Simulation summary

C21H15NO3 (space group #2) was studied in r²SCAN+rVV10, where its distance to the next valence band equals 0.03 eV.

Within r²SCAN+U+rVV10 shifted to the HSE06 gap, Cl8RbSn2Ti (space group #2) is found to have a refractive index at long wavelengths of 1.95, an electronic permittivity of 3.80, a refractive index at 589 nm of 2.01, a birefringence at long wavelengths of 0.094, a birefringence at 589 nm of 0.113 and a Abbe number of 20.

CuGe2LaZn (space group #119) was studied in r²SCAN, where its states at the Fermi level per eV per atom of its element (La 5d) equals 0.50, its states at the Fermi level per eV per atom of its element (La 4f) equals 0.13, its states at the Fermi level per eV per atom of its element (Cu 3d) equals 0.097, its states at the Fermi level per eV per atom of its element (Zn 3d) equals 0.013, its states at the Fermi level per eV per atom of its element (Ge 4s) equals 0.035 and its states at the Fermi level per eV per atom of its element (Ge 4p) equals 0.23.

Within r²SCAN, AuPdPt2Sc4 (space group #166) is found to have an absorption of a small sphere in water (400 to 700 nm) of 31 μm²/μm³ and an absorption of a small sphere in water (700 to 1350 nm) of 6.3 μm²/μm³.

Within r²SCAN, CaSi2Y2 (space group #127) is found to have an elastic constant (C11) of 129 GPa, an elastic constant (C12) of 50.7 GPa, an elastic constant (C13) of 36.9 GPa, an elastic constant (C33) of 121 GPa, an elastic constant (C44) of 59.5 GPa and an elastic constant (C66) of 58.7 GPa.

Within HSE06, BaCaSnZn (space group #216) is found to have a calculated least direct gap of 0.46 eV, a calculated band gap with spin-orbit coupling of 0.27 eV and a calculated least direct gap with spin-orbit coupling of 0.42 eV.

Within r²SCAN, Sc5NiPd4 (space group P4/mmm) (remark: metallic, and in good metals electrons carry most of the heat) is found to have a bulk over shear modulus of 2.82, a longitudinal sound speed of 5.12 km/s, a transverse sound speed of 2.51 km/s, a mean sound speed of 2.82 km/s, a Debye temperature of 324 K and a minimum lattice thermal conductivity of 0.84 W/(m K).

OPt2Ti4 (space group #227) was studied in r²SCAN, where its states at Fermi level with spin-orbit coupling equals 0.81 per eV per atom and its cohesive energy with spin-orbit coupling equals 6.01 eV/atom.

Within r²SCAN, Ca2Ga4Ni5 (space group #69) (remark: metallic, and in good metals electrons carry most of the heat) is found to have a bulk over shear modulus of 2.18, a longitudinal sound speed of 5.11 km/s, a transverse sound speed of 2.73 km/s, a mean sound speed of 3.05 km/s, a Debye temperature of 360 K and a minimum lattice thermal conductivity of 0.93 W/(m K).

YPd5Si2 (space group Immm) was studied in r²SCAN, where its mean Bader charge (Y) equals 1.82 e, its mean Bader charge (Pd) equals -0.62 e and its mean Bader charge (Si) equals 0.63 e.

Within r²SCAN+rVV10, CdGaSSb (space group #160) is found to have an elastic constant (C11) of 99.9 GPa, an elastic constant (C12) of 38.4 GPa, an elastic constant (C13) of 33.7 GPa, an elastic constant (C33) of 110 GPa, an elastic constant (C44) of 20.5 GPa and an elastic constant (C14) of -8.3 GPa.

Within r²SCAN, platinum monoxide (space group #131) is found to have an interband ε2 (3 eV) of 12 and an interband ε2 (5 eV) of 4.2.

Co4Ni4Rh (space group #139) was studied in r²SCAN, where its plasma frequency equals 5.93 eV, its rms Fermi velocity equals 3.99 ×10⁵ m/s, its resistivity times mean free path equals 7.89 ×10⁻¹⁶ Ω m², its lowest plasma frequency equals 5.76 eV, its highest plasma frequency equals 6.01 eV and its resistivity times mean free path along best axis equals 7.81 ×10⁻¹⁶ Ω m².

Within r²SCAN, dizirconium carbide (space group #136) is found to have a field gradient Vzz (Zr) of 14.9 ×10²¹ V/m², a field gradient's asymmetry (Zr) of 0.77, a quadrupole coupling size (Zr) of 63.2 MHz, a highest NQR line (Zr) of 17.4 MHz, a field gradient Vzz (C) of 0.54 ×10²¹ V/m² and a field gradient's asymmetry (C) of 0.54.

Within r²SCAN, AsCuZn (space group #186) is found to have a formation energy of -0.1 eV per atom.

Within r²SCAN shifted to the HSE06 gap, CaO6Ra3Sn2 (space group #164) is found to have a calculated onset above band gap of 0.30 eV, an onset of direct absorption at 10 per μm of 2.90 eV, a direct absorption at 589 nm of 0.00 per μm and an efficiency of an ideal solar cell 0.5 μm thick by direct absorption of 6.0 %.

CuGaGeTi (space group #129) was studied in r²SCAN, where its interband ε2 (0.5 eV) equals 52, its interband ε2 (0.75 eV) equals 43, its interband ε2 (1 eV) equals 30, its interband ε2 (1.25 eV) equals 20, its interband ε2 (1.5 eV) equals 19 and its interband ε2 (2 eV) equals 19.

N5TbY4 (space group #139) was studied in r²SCAN, where its hole mass (in the ab plane) equals 0.48 m_e and its hole mass (along c) equals 0.56 m_e.

F6HfTl2 (space group #164) was studied in r²SCAN shifted to the HSE06 gap, where its refractive index at long wavelengths equals 1.74, its electronic permittivity equals 3.01, its refractive index at 589 nm equals 1.76, its birefringence at long wavelengths equals 0.029, its birefringence at 589 nm equals 0.032 and its Abbe number equals 40.

Within r²SCAN+rVV10, Br6CsPa (space group #166) is found to have a nearest neighbours (Pa–Br) of 2.70 Å and a nearest neighbours (Cs–Br) of 4.15 Å.

Within r²SCAN+rVV10, As2Ba2Zn (space group #36) is found to have a bulk modulus of 36 GPa.

Cl6CuKOs (space group #5) was studied in HSE06, where its calculated band gap equals 1.0 eV.

CdNa4Tl3 (space group #115) was studied in r²SCAN, where its mean Bader basin volume (Na) equals 10.8 Å³, its mean Bader basin volume (Cd) equals 36.2 Å³ and its mean Bader basin volume (Tl) equals 41.6 Å³.

Ag5Ca2Ga3 (space group #36) was studied in r²SCAN, where its resistivity times mean free path along worst axis equals 40.0 ×10⁻¹⁶ Ω m².

Ba2Sr5Sb3O2 (space group I4/mmm) was studied in r²SCAN+rVV10, where its shear modulus equals 24.6 GPa, its Young's modulus equals 62.0 GPa, its Poisson ratio equals 0.26, its density equals 5.09 g/cm³, its hydrostatic bulk modulus equals 42.6 GPa and its universal anisotropy index equals 0.40.

Within r²SCAN, Cu4PtO5 (space group P2/m) is found to have a states at Fermi level with spin-orbit coupling of 0.29 per eV per atom and a cohesive energy with spin-orbit coupling of 4.21 eV/atom.

CaLi2S4Th (space group #10) was studied in r²SCAN, where its electron effective mass equals 0.79 electron masses.

Within r²SCAN, AlN (space group F-43m) is found to have an elastic constant (C11) of 308 GPa, an elastic constant (C12) of 162 GPa and an elastic constant (C44) of 196 GPa.

Within r²SCAN, Br-sodalite Al3BrNa4O12Si3 is found to have a mean Bader charge (Na) of 0.89 e, a mean Bader charge (Al) of 2.58 e, a mean Bader charge (Si) of 3.34 e, a mean Bader charge (O) of -1.70 e and a mean Bader charge (Br) of -0.86 e.

Within r²SCAN, ScMgGe (space group Pnma) is found to have a formation energy of -0.6 eV per atom.

Within r²SCAN, Ag4CuSe8Te3 (space group #12) is found to have a states at the Fermi level per eV per atom of its element (Ag 4d) of 0.084, a states at the Fermi level per eV per atom of its element (Cu 3d) of 0.67, a states at the Fermi level per eV per atom of its element (Te 5s) of 0.016, a states at the Fermi level per eV per atom of its element (Te 5p) of 0.75 and a states at the Fermi level per eV per atom of its element (Se 4p) of 0.48.

Within r²SCAN, Y2MoO6 (space group C2/c) is found to have a hole mass (along c) of 0.81 m_e.